DFT-LDA gives CaNiCu2 (R3m) a density of states within about 0.2 eV of the Fermi level of 0.431 states/eV per atom and a mean Fermi velocity of 5.712 10⁵ m/s. GGA-PBEsol predicts that HT-LiCoO2 (+3.6% uniaxial strain along [1-100], other dimensions held) has a theoretical band gap of 0.8 eV. r²SCAN predicts that BeCd3Te4 (I-42m) has a theoretical smallest direct gap of 1.647 eV. OFR2 gives Au<sub>2</sub>TiHf (P4mm) a formation energy of -0.5 eV per atom. r2SCAN+rVV10 predicts that SrMn2Bi2 (I4/mmm) (at 0.5 GPa) has a theoretical band gap of 0.3 eV. HSE predicts that GaRuAl (Pmmm) (remark: without LO-TO splitting) has a highest zone-center phonon frequency of 375 cm⁻¹. DFT-LDA gives AlZr<sub>2</sub>B<sub>6</sub> (R-3m) a formation energy of -0.7 eV per atom. DFT-LDA gives HgZrS<sub>2</sub> (R-3m) (remark: doubtful: it includes the strain energy of another functional's geometry) a formation energy of -1.2 eV per atom. r²SCAN gives PbTi<sub>8</sub>Ge<sub>3</sub> (Imm2) (at 7.5 GPa) a lattice constant a of 4.495 Å, a lattice constant b of 10.69 Å, a lattice constant c of 7.803 Å, a density of 7.159 g/cm³, a mean distance to the nearest neighbour of 2.586 Å and a shortest distance from Ge to its first shell of neighbours of 2.520 Å. HSE gives GaSc<sub>2</sub>N<sub>3</sub> (Immm) (-1.2% biaxial strain in the (001) plane) a theoretical band gap of 1.9 eV. HSEsol predicts that Cu4Zn2Sn2Se7S (P1) (at 3 GPa) has a theoretical smallest direct gap of 0.767 eV. GGA-PBEsol gives AlCuMg<sub>2</sub>Se<sub>4</sub> (I-42m) (-3% biaxial strain in the (100) plane) (remark: without LO-TO splitting) a highest zone-center phonon frequency of 356 cm⁻¹. HSE predicts that Zn<sub>3</sub>CdSiO<sub>6</sub> (R3m) has a formation energy of -1.4 eV per atom. r²SCAN gives Zn<sub>5</sub>HgMg<sub>2</sub>Se<sub>8</sub> (P3m1) (-1.5% uniaxial strain along [11-20]) (remark: without LO-TO splitting) a highest zone-center phonon frequency of 340 cm⁻¹. DFT-LDA gives SnAgCsCl<sub>6</sub> (P312) a shear modulus (Hill average) of 3.60 GPa, a Young's modulus (Hill average) of 10.17 GPa, an elastic constant C11 of 28.52 GPa, an elastic constant C12 of 21.91 GPa and an elastic constant C13 of 15.22 GPa. GGA-PBEsol gives Ir<sub>4</sub>N (Pm-3m) (on the lattice of Co4N) (remark: without LO-TO splitting) a highest zone-center phonon frequency of 707 cm⁻¹. DFT-LDA gives BiSnInAu2Sb (P-4m2) a density of states within about 0.4 eV of the Fermi level of 0.447 states/eV per atom. vdW-DF-cx predicts that WSr<sub>2</sub>CO<sub>6</sub> (P-1) (remark: doubtful) has a hole mass (harmonic mean over directions) of 0.312 m_e. rMS-RPBEl gives TaSbO<sub>5</sub> (P4/nmm) (remark: doubtful) a hole mass (harmonic mean over directions) of 2.288 m_e. GGA-PBEsol gives Ag<sub>2</sub>Y<sub>2</sub>Ba<sub>2</sub>S<sub>2</sub>TeSe<sub>3</sub> (Cm) a density of 5.933 g/cm³, a mean distance to the nearest neighbour of 2.703 Å, a lattice constant a of 13.99 Å, a lattice constant b of 4.210 Å, a lattice constant c of 10.42 Å and a β of the conventional cell of 90.14 °. r²SCAN gives AuPdBa<sub>2</sub>P<sub>2</sub> (Amm2) a lattice constant a of 9.375 Å, a lattice constant b of 4.307 Å, a lattice constant c of 7.461 Å, a density of 7.055 g/cm³, a mean distance to the nearest neighbour of 2.776 Å and a mean distance from Au to its 3 nearest neighbours of 2.487 Å. HSE gives Al<sub>7</sub>Cu (Pmmm) a volume of 16 Å³ per atom. GGA-PBEsol gives Nb<sub>3</sub>Ta<sub>4</sub> (P6/mmm) a bulk modulus of 194 GPa. vdW-DF3-opt1 gives ZnPtF<sub>4</sub> (I-4) (remark: without LO-TO splitting) a highest zone-center phonon frequency of 587 cm⁻¹.